DFT results

We ran rev-vdW-DF2 on N,N'-diisopropyl-N'',N''-dimethylguanidine adsorbed on bare Cu(111) (coverage 0.67 per nm², intact) and found that its shortest adsorbate–surface N–Cu distance is 2.02 angstrom.